We ran rev-vdW-DF2 on V6RhSi in Pm-3 and found that its mean density of states in a window of roughly ±0.4 eV centred on E<sub>F</sub> is 1.142 states/eV per atom.
We ran r²SCAN on tetragonal MnPd<sub>14</sub>Ag in P4/mmm and found that its mean density of states in a window of roughly ±0.4 eV centred on E<sub>F</sub> is 1.149 states/eV per atom, its spin polarisation of the electronic states near the Fermi level is -19.75 % and its highest spin moment of any atom is 4.303 μB.